formula & symmetry & system & method & remark & result \\
\hline
gas-phase dissociative electron attachment e⁻ + AlMe3(NCMe) → AlMe2(NCMe) + CH3⁻ & - & NCMe: acetonitrile & PBE0-D3(BJ)//ωB97X-D3(BJ) & not checked against measurements & thermochemical threshold energy at 0 K 3.04 eV \\
OH⁻ attack on a Si(OH)$_3$-OSi(OH)$_3$ cluster representing SiO$_2$ with Si–O bond rupture in aqueous medium & - & 4 additional explicit water molecules, 1 M etchant, associative mechanism & ωB97M-V/SMD//B3LYP-D4 & this method missed its lab check & electronic energy of the reactant complex relative to the separated reactants -117.9 kJ/mol; electronic energy of the first transition state relative to the separated reactants (Si-O forms and 2 H transfers) -61.4 kJ/mol; electronic energy of the intermediate relative to the separated reactants (adduct) -98.9 kJ/mol; electronic energy of the second transition state relative to the separated reactants (Si-O breaks) -72.3 kJ/mol; electronic energy of the product complex relative to the separated reactants -103.4 kJ/mol \\
solution-phase equilibrium CN⁻ + [Fe(H$_2$O)$_6$]²⁺ ⇌ [Fe(CN)(H$_2$O)$_5$]⁺ + H$_2$O (solvent: water) & - & ligand, in any protonation state: cyanide & LC-ωPBE-D3(BJ)/SMD//B3LYP-D4 with no outer waters & the same calculation in ωB97M-V/SMD missed its lab check; the method's mean absolute error on like measurements is 8.8 log units & log10 of the binding constant at 25 °C 10.9 \\
gaseous SiHBrI2 & - & name: bromodiiodosilane & ωB97M-V without VV10//ωB97X-D3(BJ) & - & dipole moment 0.52 D \\
SiH$_3$Cl* → SiH$_3$* + Cl* on the Mo/Si-terminated (110) surface of tetragonal MoSi$_2$ & - & - & optB88-vdW//rev-vdW-DF2 & the same calculation in rev-vdW-DF2 missed its lab check; it probably has a faster way to split & activation barrier from the adsorbed reactant 0.12 eV; energy of the transition state relative to the gas-phase reactant -1.41 eV \\
monoclinic HfO2 & P21/c & Li on Hf's site & HSE06 & the host's gap may be too narrow & transition level above valence band (-1/-3) 1.67 eV; transition level below conduction band (-1/-3) 4.02 eV \\
wurtzite GaN & P63mc & interstitial H, in its lowest form at each charge & HSE06 & not checked against measurements & change in formation energy at a hydrostatic volume change of -1.5% (charge +1, Fermi level at the valence band top) 129 meV; change in formation energy at a hydrostatic volume change of +1.5% (charge +1, Fermi level at the valence band top) -127 meV; change in formation energy at -2% biaxial strain in the (001) plane (charge +1, Fermi level at the valence band top) 252 meV; change in formation energy at +2% biaxial strain in the (001) plane (charge +1, Fermi level at the valence band top) -97 meV; change in formation energy at -1% strain under uniaxial stress along [100] (charge +1, Fermi level at the valence band top) 78 meV; change in formation energy at +1% strain under uniaxial stress along [100] (charge +1, Fermi level at the valence band top) -5 meV \\
polar orthorhombic (Pca21) ZrO2 with Sn on 25% of the cation sites & - & stress-free, one quasi-random Zr24Sn8O64 cell & r2SCAN+rVV10 & not checked against measurements & lattice constant a 5.336 Å; lattice constant b 5.039 Å; lattice constant c 5.098 Å \\
gas-phase reaction GeH(NMe2)3 → Ge(NMe2)3 + H & - & - & PBE0-D3(BJ) & - & Ge-H distance to the leaving ligand in the reactant 1.536 Å; total Wiberg-Mayer bond order to the leaving ligand 0.87; relaxed force constant of the bond that breaks 258 N/m; Bader charge on the leaving ligand in the reactant -0.37 e; electronic dissociation energy to unrelaxed fragments 355 kJ/mol \\
clean TiN(100) & - & surface N atom (bonded to 5 Ti, and to Ru of the adsorbate; 0.2 Å below the adsorbate-free surface's top heavy atom) beside the adsorbed product of the step RuCp2 → Ru(C5H5)* + C5H5*, θ = 0.86 nm⁻² & r2SCAN+rVV10 & the product may have lower forms & shortest bond length N-Ti 1.95 Å; longest bond length N-Ti 2.16 Å; bond length N-Ru (to the adsorbate) 1.89 Å \\
interstitial O at the Σ5(310)[001] STGB in CsCl-type NiAl & - & with 3.86 solute atoms per square nanometre & r2SCAN & the solute changed the boundary's structure & shortest O-Al distance 1.79 Å; Bader charge of the O solute -1.79 e; expansion normal to the boundary, relative to the clean one 0.22 Å \\
Si-terminated fluorite CoSi2(100) with one adsorbed C atom per cell & - & 113 Å² surface cell & LAK + Boltzmann transport & the same calculation in r2SCAN missed its lab check on pure metals; the bare face reconstructs in this cell; includes a change of the whole surface's reconstruction & diffuseness 1 - p of electron scattering (share of drift momentum lost, 0 if specular) 0.563; added resistivity times thickness per surface of a thick film 9.17 μΩ cm nm; diffuse-scattering cross-section per defect -8.8 Å²; rise in resistivity times thickness over the clean surface's, scaled to one defect per nm² -1.43 μΩ cm nm \\
Mo on Ta's site in amorphous Ta4N & - & mean over sites & PBEsol on r2SCAN geometries & not checked against measurements; a learned potential made the glass; some hops differ from the host atom's; sites were chosen for an easy hop of the host's atom & binding energy to a neighbouring Ta vacancy (positive if they attract) -0.15 eV; activation energy of the vacancy hop relative to Ta's own (barrier difference less binding) 0.42 eV \\
amorphous In-Ga-Zn oxide (In:Ga:Zn = 2:1:1) & - & Zn atom (bonded to 4 O; 2.85 Å from the defect) at interstitial H (charge -1; as H on metal; nearest metals Zn at 1.6 Å, In at 2.0 Å, In at 2.4 Å, Zn at 2.8 Å and Ga at 3.7 Å) & r2SCAN & such values missed their lab check; a learned potential made the glass; usually not the lowest form at this charge; includes a lasting rearrangement of the glass & quadrupole coupling C_Q of ⁶⁷Zn 20.3 MHz; field-gradient asymmetry η 0.39 \\
a-InGaZnO$_4$ model prepared by cooling at 270 K/ps & - & O atom (bonded to 2 In, 1 Ga and 1 Zn; 3.86 Å from the defect) at interstitial H (charge +1; as a hydroxyl; nearest metals Zn at 2.3 Å, In at 2.5 Å, Zn at 2.8 Å, In at 2.9 Å and Zn at 3.1 Å) & r2SCAN & not checked against measurements; a learned potential made the glass; without the cell's charged background, about 0.2 eV higher per unit of positive charge; with the core hole its sign may differ & initial-state O 1s binding-energy shift (relative to its element's mean in the defect-free film) 0.48 eV; initial-state O 1s binding-energy shift (relative to the same atom without the defect) 0.13 eV \\
SiH$_2$I(ads) → SiHI(ads) + H(ads) on Si-terminated NiSi$_2$(111) & - & - & RPBE//rev-vdW-DF2 & - & activation barrier from the adsorbed reactant 0.72 eV \\
encounter complex of NiCl$_2$ and HCl en route to the oxidative-addition product NiHCl$_3$ in the gas phase & - & total spin 1 & ωB97X-D3(BJ) & - & Cl-H distance (bond that the reaction breaks) 1.29 Å; Cl-H Mayer bond order (bond that the reaction breaks) 0.94; Ni-Cl distance (bond that the reaction forms) 2.43 Å; Ni-Cl Mayer bond order (bond that the reaction forms) 0.38; Ni-H distance (bond that the reaction forms) 2.76 Å; Ni-H Mayer bond order (bond that the reaction forms) 0.00 \\
rhombohedral MoS$_2$ & - & nitrogen dopant on a sulfur site, Wyckoff 3a site with 3 Mo neighbours, mean distance 2.40 Å, under the most favourable growth conditions, Δμ_N = -1.03 eV and Δμ_S = -1.38 eV relative to the elemental phases & r2SCAN+rVV10 with HSE06 band edges & not checked against measurements & formation energy with Fermi level at valence band top (charge 0) 1.75 eV; formation energy with Fermi level at valence band top (charge -1) 1.91 eV; formation energy with Fermi level in mid gap 1.19 eV \\
H-elimination step cyclo[CH$_2$CH$_2$CH$_2$CH$_2$CH$_2$CH]* → cyclo[CH$_2$CH$_2$CH$_2$CH$_2$CHCH]* + H* on an W(110) slab & - & - & optB88-vdW//rev-vdW-DF2 & not checked against measurements & reaction energy (each species adsorbed separately) -0.68 eV \\
CH$_3$CH$_2$NHCH$_3$ adsorbed on the Ru (10-15) facet & - & - & detailed balance with unit sticking on RPBE//rev-vdW-DF2 & the same calculation in rev-vdW-DF2 missed its lab check on binding energies & log10 of the desorption rate constant in s⁻¹ (200 °C) 11.1; log10 of the desorption rate constant in s⁻¹ (300 °C) 12.1; log10 of the desorption rate constant in s⁻¹ (400 °C) 12.8 \\
a-Si$_3$N$_4$ surface bearing 4.3 NH$_2$ groups and 4.3 NH groups per nm² & - & reaction [C6H4N3]* + MoCl5 → Cl* + [C6H4N3]MoCl4 at a full inhibitor layer of benzotriazole (bound by benzotriazole + NH2* → C6H4N3* + NH3; 3.4 per nm²), less one molecule per cell,, 1.16 nm² supercell & rev-vdW-DF2//r2SCAN+rVV10 & not checked against measurements; its edge-sharing tetrahedra may be unusually reactive; one patch of a glass that a learned potential made; the slab has a lower form & transition-state energy (relative to the separated reactants) -0.12 eV; activation barrier (from the adsorbed state) 0.95 eV; reaction energy (from the separated reactants to the adsorbed products) -0.63 eV; reaction energy (from the separated reactants to the separated products) 0.26 eV \\
rutile GeO$_2$ & - & nitrogen dopant on an oxygen site complexed with a fluorine dopant on an oxygen site, lowest-energy configuration for each charge state & HSE06 & not checked against measurements & lowest principal value of the elastic dipole (positive if it expands the crystal) (charge 0) 1.4 eV; middle principal value of the elastic dipole (positive if it expands the crystal) (charge 0) 6.2 eV; highest principal value of the elastic dipole (positive if it expands the crystal) (charge 0) 9.6 eV \\
surface of dried amorphous SiO$_2$, with exposed Si atoms under strain and 1.4 free OH per square nanometre & - & O atom (in CH3O; bonded to C, and to Si of the surface) of reacted SiPh(OMe)3 (split into C8H11O2Si (on O) and CH3O (on Si)), θ = 0.69 nm⁻² & HSE06 ΔSCF on r2SCAN+rVV10 geometries & not checked against measurements; one small patch, and a learned potential made the glass; the surface is metastable, as it has a lower form; other products may be lower & core-level O 1s binding-energy shift (relative to O bonded to C and Si in gaseous SiPh(OMe)3) -0.32 eV \\
gaseous TaF5(C2H4) & - & name: (ethylene)pentafluorotantalum & binary-encounter-Bethe (BEB) theory on Hartree-Fock orbitals with an ωB97M-V threshold & not checked against measurements; Hartree-Fock's electronic state may differ from DFT's & peak total electron-impact ionization cross section 12.0 Å²; electron energy at the peak of the ionization cross section 110 eV \\
a free-standing (-111) film of 2 cation layers cut from monoclinic (P21/c) ZrO2 & - & with 4 × (O replaced by 2 F) on each face per 44 Å² cell & r2SCAN+rVV10 & not checked against measurements; it may have no barrier to the lower form; only metastable & mean bond length in cation layer 1 (counted from the face with the higher vacuum level) 2.109 Å; mean bond length in cation layer 2 (counted from the face with the higher vacuum level) 2.102 Å \\
reaction Co(acac)3* + H* → Co(acac)2* + Hacac* on Co/Si-terminated CoSi(100) & - & Hacac: acetylacetone (enol), acac: acetylacetonate & r2SCAN+rVV10//rev-vdW-DF2 & this method puts whole depositions too far uphill; the slab's lower magnetic state isn't used & reaction energy (each species adsorbed separately) -1.13 eV \\
amorphous In-Ga-Zn oxide (In:Ga:Zn = 3:1:2) & - & In atom (bonded to 5 O; 2.54 Å from the defect) at an O vacancy (charge 0; the missing O was bonded to 3 In and 1 Zn; nearest metals Zn at 1.6 Å, In at 1.9 Å, In at 2.5 Å, In at 2.9 Å and In at 3.1 Å) & HSE06 on r2SCAN geometries & such values missed their lab check, which had only other elements; a learned potential made the glass; it may ionize in a larger cell & quadrupole coupling C_Q of ¹¹⁵In 224 MHz \\
Zn at the Cu(111)/TiN(111) coincidence interface with N-terminated TiN & - & 1 solute per 0.66 nm², 4:3 surface unit cell match, twist angle 30°, TiN strain -2.4% and -2.4% & r2SCAN & not checked against measurements; an idealized interface, with no sites tried inside the TiN & segregation energy from a substitutional site in bulk Cu (negative if bound) (most stable site) 0.00 eV \\
orthorhombic HfSi & Pnma, No. 62 & atomic site-swapping disorder, LRO parameter 0.75, ordered = 1, random = 0 & r2SCAN on PBEsol geometries & the lattice partly rebuilt itself on relaxing; a cell changed shape, which a film might not allow & rough share of the projected density of states at the Fermi level (on Hf) 86 %; rough share of the projected density of states at the Fermi level (on Si) 14 % \\
splitting of surface-bound Ta(NH$_3$)I$_4$ into surface-bound TaI$_4$ and NH$_3$ on the nitrogen-terminated (10-11) face of the epsilon phase of TaN & - & - & RPBE//rev-vdW-DF2 & - & activation barrier from the adsorbed reactant 0.41 eV \\
isolated neutral B–Ga diatomic system & - & lowest-energy state found, with respect to the isolated atoms & scalar-relativistic ωB97M-V & not checked against measurements & interaction energy (1.4 Å apart) 3.861 eV; interaction energy (1.5 Å apart) 1.649 eV; interaction energy (1.6 Å apart) 0.213 eV; interaction energy (1.8 Å apart) -1.206 eV \\
the gas-phase dissociative electron attachment e⁻ + CH2ClCH2Cl → CH2ClCH2⁻ (as loosely held pieces) + Cl & - & parent molecule: 1,2-dichloroethane & B2GP-PLYP-D3(BJ)//ωB97X-D3(BJ) & not checked against measurements & thermochemical threshold energy at 0 K 0.52 eV \\